Computed values

compound; space group; system; method; remark; hole effective mass (harmonic mean over directions) [m0]
Ag4TeO4S; P213; at 10 GPa; DFT-PBEsol; -; 5.615
BiScPb2O6; #225; cell parameters taken from Ba2ScBiO6; AK13; doubtful; 1.870
Sc2Pb3O6; #139; -; WC; -; 0.818
Sr2NiWO6; I4/m; +1% uniaxial strain along [001]; DFT-PBEsol; doubtful; 0.771
Ca2HgO2I2; C2/m; -; MS2; doubtful; 0.875
MgPbSe2; #26; -; DFT-r2SCAN; doubtful; 0.901
Pb5Se4Te; I4/mmm; -; DFT-r2SCAN; -; 0.163
C9H5N; #2; ε_biax = +0.75% in the (001) plane; r²SCAN+D3(BJ); doubtful; 2.886